At the SCAN+rVV10 level, Au2GaAsSe4 (I-4) shows an onset of strong absorption (10 per μm) of 1.115 eV, a reflectance at 589 nm of 40.79 %, a refractive index at 589 nm of 2.956, an extinction coefficient at 589 nm of 2.078, a refractive index at 193 nm of 1.977 and an extinction coefficient at 193 nm of 1.877.
At the Hartree-Fock level, PbGe2Br6 (C2/m) shows an onset of strong absorption (10 per μm) of 9.290 eV, a reflectance at 589 nm of 8.950 %, a refractive index at 589 nm of 1.854, an extinction coefficient at 589 nm of 0.000, a refractive index at 193 nm of 2.070 and an extinction coefficient at 193 nm of 0.000.
According to r²SCAN, Ga2Al2NAs3 (P-4m2) (+1.5% biaxial strain in the (001) plane) has an onset of strong absorption (10 per μm) of 1.841 eV, a reflectance at 589 nm of 30.66 %, a refractive index at 589 nm of 3.346, an extinction coefficient at 589 nm of 0.642, a refractive index at 193 nm of 1.719 and an extinction coefficient at 193 nm of 2.801.
In experiments on unstrained CuInS2 (chalcopyrite, I-42d), the refractive index is 2.6. According to PBE0, CuAu-type CuInS2 (+0.8% biaxial strain parallel to (001)) has an onset of strong absorption (10 per μm) of 2.504 eV, a reflectance at 589 nm of 22.42 %, a refractive index at 589 nm of 2.748, an extinction coefficient at 589 nm of 0.347, a refractive index at 193 nm of 2.418 and an extinction coefficient at 193 nm of 1.502.
Experiment gives SbF3 (Ama2) a refractive index of 1.62 (at 589 nm, middle principal value). According to HSE03, SbF3 (P63/mmc) has an onset of strong absorption (10 per μm) of 5.307 eV, a reflectance at 589 nm of 11.42 %, a refractive index at 589 nm of 2.021, an extinction coefficient at 589 nm of 0.000, a refractive index at 193 nm of 2.314 and an extinction coefficient at 193 nm of 0.884.
At the MGGAC level, Ag2CdSnTe4 (I-42m) (under uniaxial strain of +2% in the [001] direction) shows an onset of strong absorption (10 per μm) of 1.819 eV, a reflectance at 589 nm of 24.81 %, a refractive index at 589 nm of 2.829, an extinction coefficient at 589 nm of 0.624, a refractive index at 193 nm of 1.684 and an extinction coefficient at 193 nm of 1.996.
At the DD-r2SCANH level, BaSrZn2Cl8 (I-4) shows an onset of strong absorption (10 per μm) of 8.139 eV, a reflectance at 589 nm of 6.318 %, a refractive index at 589 nm of 1.671, an extinction coefficient at 589 nm of 0.000, a refractive index at 193 nm of 1.862 and an extinction coefficient at 193 nm of 0.000.
At the Hartree-Fock level, NaCuIn2Se4 (C2) shows an onset of strong absorption (10 per μm) of 7.964 eV, a reflectance at 589 nm of 9.476 %, a refractive index at 589 nm of 1.889, an extinction coefficient at 589 nm of 0.000, a refractive index at 193 nm of 2.146 and an extinction coefficient at 193 nm of 0.000.
According to HSE06, CuGaO2 (Pna2_1) (under uniaxial strain of -0.8% in the [001] direction) has an onset of strong absorption (10 per μm) of 2.721 eV, a reflectance at 589 nm of 15.96 %, a refractive index at 589 nm of 2.277, an extinction coefficient at 589 nm of 0.313, a refractive index at 193 nm of 1.918 and an extinction coefficient at 193 nm of 0.715.
At the r²SCAN level, Na2Se5 (C2/m) (under +1.5% shear between [001] and [010]) shows an onset of strong absorption (10 per μm) of 1.525 eV, a reflectance at 589 nm of 44.28 %, a refractive index at 589 nm of 4.216, an extinction coefficient at 589 nm of 1.749, a refractive index at 193 nm of 1.639 and an extinction coefficient at 193 nm of 1.129.
At the HSE06+D3(BJ) level, Hf3ZrS7Se (P3m1) shows an onset of strong absorption (10 per μm) of 2.551 eV, a reflectance at 589 nm of 28.55 %, a refractive index at 589 nm of 3.295, an extinction coefficient at 589 nm of 0.003, a refractive index at 193 nm of 2.672 and an extinction coefficient at 193 nm of 1.648.
According to r²SCAN, Zr2Pd2InP (I-42d) (+0.75% biaxial strain parallel to (100)) has an onset of strong absorption (10 per μm) of 1.335 eV, a reflectance at 589 nm of 50.05 %, a refractive index at 589 nm of 4.787, an extinction coefficient at 589 nm of 2.201, a refractive index at 193 nm of 1.897 and an extinction coefficient at 193 nm of 2.353.